Formula & Symmetry & Functional & Calculated band gap [eV] \\
\hline
Nb$_{2}$Mo$_{3}$ & C2/m, no. 12 & r²SCAN & 0.00 \\
La$_{4}$Pt$_{4}$SbP$_{3}$ & Imm2, no. 44 & HSE & 0.00 \\